{"formula": "reduced-density amorphous InGaZnO4 (ρ = 5.24 g cm⁻³)", "case": "Zn atom (neighbours O at 1.97, 2.00 and 2.03 Å; H at 1.66 Å; nearest metal Zn at 2.80 Å; 1.66 Å from the defect) at interstitial H (charge -1; as H on metal; nearest metals Zn at 1.7 Å, Zn at 1.8 Å, Ga at 3.3 Å, In at 3.5 Å and In at 3.6 Å)", "xc": "LAK ΔSCF on r2SCAN geometries", "remark": "not checked against measurements; a learned potential made the glass; usually not the lowest form at this charge; includes a lasting rearrangement of the glass; without the cell's charged background, about 0.2 eV higher per unit of positive charge", "core-level Zn 2p binding-energy shift (relative to its element's mean in the defect-free film) [eV]": 0.31}
{"formula": "non-crystalline Al2O3 with 7.2 surface OH groups per square nanometer", "case": "reaction O-H* + MoO2Cl2 → O-MoO2Cl* + HCl at a full inhibitor layer of butyltrihydroxysilane (bound by Si(nBu)(OH)3 + OH* → SiC4H11O3* + H2O; 3.6 per nm²), less one molecule per cell,, 1.11 nm² supercell", "xc": "ωB97M-V//r2SCAN+rVV10", "remark": "not checked against measurements; an unconfirmed saddle; one patch of a glass that a learned potential made; the slab has a lower form", "transition-state energy (relative to the separated reactants) [eV]": -0.92, "activation barrier (from the adsorbed state) [eV]": 0.02}
{"formula": "splitting of chemisorbed SiBr2I2 into adsorbed SiBrI2 and a bromine adatom on Si-terminated C54-type TiSi2(111)", "xc": "harmonic transition-state theory on optB88-vdW//rev-vdW-DF2", "remark": "the same calculation in rev-vdW-DF2 missed its lab check on barriers; the path may rise further; only an estimate, as no saddle converged; further bonds break past the saddle", "log10 of the forward rate constant in s⁻¹ (200 °C)": 10.0, "log10 of the forward rate constant in s⁻¹ (300 °C)": 10.5, "log10 of the forward rate constant in s⁻¹ (400 °C)": 10.9, "log10 of the backward rate constant in s⁻¹ (300 °C, per site at unit coverages)": 0.9, "log10 of the reaction probability per collision from the gas (300 °C)": -0.8}
{"formula": "θ-CuAl2 with Zn substituted on Al sites at the (112)[1-10] symmetric tilt grain boundary", "case": "areal solute density 1/0.83 nm⁻²", "xc": "RPBE", "remark": "not checked against measurements; the fracture surfaces are metastable", "Rice-Wang change in the work of separation per solute atom (negative if embrittling) (solute left where the cleavage finds it) [eV]": -0.23}
{"formula": "magnesia (MgO)", "sg": "Fm-3m", "case": "sheared along [1-10] on (110), cell otherwise free to relax", "xc": "RPBE", "true shear stress (at 1.4% shear strain) [GPa]": 1.12, "true shear stress (at 3.5% shear strain) [GPa]": 2.76, "true shear stress (at 7% shear strain) [GPa]": 5.32, "true shear stress (at 10.5% shear strain) [GPa]": 7.50, "true shear stress (at 14% shear strain) [GPa]": 9.20}
{"formula": "thermal ALD of PtSi on Si-terminated PtSi(011) (axes b < a < c) from PtF6, then SiH4, then H2", "case": "doses: 10 Pa for 2 s then 100 Pa for 10 s then 100 Pa for 10 s, with 5 s purges", "xc": "a mean-field microkinetic model on r2SCAN+rVV10//rev-vdW-DF2 (worse than guessing on published processes)", "remark": "this model missed its lab check; some by-products' volatility is assumed; saturation is unsure, as dense layers rebuild the surface; self-limited growth; the amount may depend on the film's assumed reach; the outcome rests on a by-product's vapour pressure, which is very unsure", "net Pt growth per cycle (200 °C) [atoms/nm²]": 4.6, "net Si growth per cycle (200 °C) [atoms/nm²]": 4.6}
{"formula": "acetic acid adsorbed on bare β-Si3N4(0001)", "case": "coverage 0.67 per nm², reacted: split into C2H3O (on N and Si) and OH (on Si), 1 C-O bond opened", "xc": "HSE06-D3//r2SCAN+rVV10", "remark": "not checked against measurements; the surface is metastable, as it has a lower form; other products may be lower", "reactive adsorption energy from the gas (negative if exothermic) [eV]": -6.04}
{"formula": "F-doped amorphous In-Ga-O (one F_O, In:Ga = 2:1)", "case": "oxygen position formerly bound to one gallium (1.83 Å) and two indium atoms (2.03, 2.11 Å)", "xc": "HSE06 (relaxed in HSE06)", "remark": "a learned potential made the glass; not checked against measurements; one site in one model; the ion has left its site, so it's more like an interstitial near a neutral vacancy", "transition level below conduction band (+1/-1) [eV]": -0.95}
{"formula": "gas-phase dissociation AlMe2(PH3)⁺ → AlMe2⁺ + PH3", "xc": "ωB97M-V//ωB97X-D3(BJ)", "remark": "not checked against measurements", "dissociation energy at 0 K [eV]": 1.22}
{"formula": "the gas-phase dissociative ionization e⁻ + Cu(N2) → Cu⁺ + N2 + 2 e⁻", "xc": "ωB97M-V//ωB97X-D3(BJ)", "remark": "not checked against measurements", "thermochemical threshold energy at 0 K [eV]": 7.69}
{"formula": "CH3C(CH2)CH3/Mo3Si(110) (Si-terminated)", "xc": "detailed balance with unit sticking on r2SCAN+rVV10//rev-vdW-DF2", "remark": "the same calculation in rev-vdW-DF2 missed its lab check on binding energies", "log10 of the desorption rate constant in s⁻¹ (200 °C)": 9.9, "log10 of the desorption rate constant in s⁻¹ (300 °C)": 10.9, "log10 of the desorption rate constant in s⁻¹ (400 °C)": 11.6}
{"formula": "amorphous indium gallium zinc oxide with an atomic ratio of In:Ga:Zn = 1:3:2", "case": "In atom (bonded to 6 O at 2.08 to 2.25 Å), pristine structure from quench run 7", "xc": "r2SCAN", "remark": "such values missed their lab check, which had only other elements; a learned potential made the glass", "quadrupole coupling C_Q of ¹¹⁵In [MHz]": 190, "field-gradient asymmetry η": 0.62}
{"formula": "near-interface Si dangling bond with three O back-bonds at SiO2/Si-strained Si0.75Ge0.25(001)", "case": "3.6 Å into the amorphous SiO2 from interface 2, total charge +1, reaction: Si-H + H on an anion → bare Si + H2", "xc": "r2SCAN + harmonic transition-state theory", "remark": "one path at one site in one model; only H's modes are counted; no tunnelling; the same calculation in HSE06 missed its lab check", "kinetic isotope effect on the forward rate, hydrogen over deuterium (at 125 °C)": 4.1, "kinetic isotope effect on the forward rate, hydrogen over deuterium (at 400 °C)": 2.5, "kinetic isotope effect on the reverse rate, hydrogen over deuterium (at 125 °C)": 1.7, "kinetic isotope effect on the reverse rate, hydrogen over deuterium (at 400 °C)": 1.8}
{"formula": "gas-phase dissociative electron attachment e⁻ + SiH2(py) → SiH(py)⁻ + H", "case": "py: pyridine", "xc": "B2GP-PLYP-D3(BJ)//ωB97X-D3(BJ)", "remark": "not checked against measurements", "thermochemical threshold energy at 0 K [eV]": 2.34}
{"formula": "quartz (silicon dioxide)", "sg": "P3221", "case": "pair made of H at an interstitial site and Mg at the Si position, charge state -1, C1 symmetry", "xc": "RPBE at r2SCAN's lattice", "bond length H-O (at the defect, 72-site cell, one k-point) [Å]": 0.979, "distance H···O (to the nearest acceptor that the defect's H faces, 72-site cell, one k-point) [Å]": 2.39}
{"formula": "polar Pca2₁ HfO2 with cation-site fractions of 6.25% La and 3.12% W", "case": "zero stress, single Hf29La2WO64 SQS cell, homogeneous polarization switching with polar and spacer layers interchanged", "xc": "PBEsol", "remark": "not checked against measurements; another path to the same state is lower", "switching barrier [meV per formula unit]": 72.5}
{"formula": "the aqueous cleavage of the Si-Cl bond of Si(OH)3-Cl by F⁻", "case": "3 further explicit waters, etchant at 1 mol/L, associative path", "xc": "PBE0-D3(BJ)/SMD//B3LYP-D4", "remark": "this method missed its lab check", "Gibbs energy barrier at 25 °C (largest rise from the reactants or any minimum reached first) [kJ/mol]": 30.2, "log10 of the Eyring rate per bond in s⁻¹ (25 °C, 1 mol/L of etchant)": 7.5}
{"formula": "a-Si2N2O surface with 1.7 NH2 nm⁻², 3.4 OH nm⁻² and 3.4 NH nm⁻²", "case": "reaction N-H* + GeH4 → N-GeH3* + H2, 1.18 nm² supercell", "xc": "optB88-vdW//r2SCAN+rVV10", "remark": "r2SCAN+rVV10 missed its lab check on barriers; its edge-sharing tetrahedra may be unusually reactive; one patch of a glass that a learned potential made; the slab has a lower form", "activation barrier (from the adsorbed state) [eV]": 1.77, "transition-state energy (relative to the separated reactants) [eV]": 1.44}
{"formula": "aqueous reaction CH3C(O)OOH + H13FSi9 (SMILES F[Si]12[SiH2][SiH]3[SiH2][SiH]([SiH2][SiH]1[SiH2]3)[SiH2]2) → CH3COOH + H13FOSi9 (SMILES F[Si]12O[SiH]3[SiH2][SiH]([SiH2][SiH]([SiH2]3)[SiH2]1)[SiH2]2)", "case": "undissociated solutes at 1 mol L⁻¹ in pure water, no explicit solvent molecules", "xc": "ωB97M-V/SMD//B3LYP-D4", "remark": "checked against only a few measurements", "Gibbs energy of reaction at 25 °C [kJ/mol]": -509.9, "electronic energy of reaction [kJ/mol]": -517.6}
{"formula": "uncovered (110) face of tungsten", "case": "surface W atom (bonded to 10 W, and to N of the adsorbate; level with the adsorbate-free surface's top heavy atom) beside reacted NF3 (split into N (on W) and 3 × F (on W)), θ = 0.88 nm⁻²", "xc": "r2SCAN+rVV10", "remark": "other products may be lower", "shortest bond length W-W [Å]": 2.63, "longest bond length W-W [Å]": 3.23, "bond length W-N (to the adsorbate) [Å]": 1.96}
{"formula": "the reaction CH3N* → CH2N* + H* on Ru(0001)", "xc": "rev-vdW-DF2", "remark": "not checked against measurements", "reaction energy (each species adsorbed separately) [eV]": -0.04}
{"formula": "gaseous Si(OMe)2(OEt)", "case": "name: ethoxodimethoxosilicon", "xc": "binary-encounter-Bethe (BEB) theory on Hartree-Fock orbitals with an ωB97M-V threshold", "remark": "not checked against measurements", "total electron-impact ionization cross section at 8 eV [Å²]": 0.0718, "total electron-impact ionization cross section at 10 eV [Å²]": 0.342, "total electron-impact ionization cross section at 12 eV [Å²]": 0.580, "total electron-impact ionization cross section at 15 eV [Å²]": 1.72, "total electron-impact ionization cross section at 20 eV [Å²]": 4.99, "total electron-impact ionization cross section at 30 eV [Å²]": 10.7}
{"formula": "silicon (Si)", "case": "pair made of F at an interstitial site and a substitutional Au dopant, charge +1, spin 1/2, about Cs symmetry, nucleus: Si with 4 Si at 2.34 to 2.35 Å, 3.72 Å from the atom with the most spin", "xc": "HSE06", "remark": "the isotropic part lacks core polarization", "isotropic ²⁹Si hyperfine coupling a [MHz]": -39.6, "axial ²⁹Si hyperfine coupling b (A∥ = a + 2b) [MHz]": -7.13}
{"formula": "niobium arsenide (NbAs)", "sg": "I41md", "case": "freestanding [110]-oriented nanowire, 0.61 nm in diameter,, 8 atoms per unit cell, composition Nb4As4, T = 300 K, transport along the wire axis", "xc": "r2SCAN", "remark": "not checked against measurements; partly reconstructed from the ideal cut", "ballistic conductance (Fermi level shifted by -0.2 eV) [G₀]": 2.98, "ballistic conductance (Fermi level shifted by -0.1 eV) [G₀]": 3.00, "ballistic conductance (Fermi level shifted by +0.1 eV) [G₀]": 3.00, "ballistic conductance (Fermi level shifted by +0.2 eV) [G₀]": 3.00}